PBEsol gives the neutral Va_O defect in Ba3MgO (No. 221) (40 atoms/cell) a mean radial shift ⟨Δr⟩ of the defect's first neighbours (negative if inward) of 0.215 Å and a largest displacement of a host atom of 0.215 Å. PET-OMat-S (machine-learned potential) gives Ti4AgZn (No. 123) a volume per atom of 17 Å3/atom.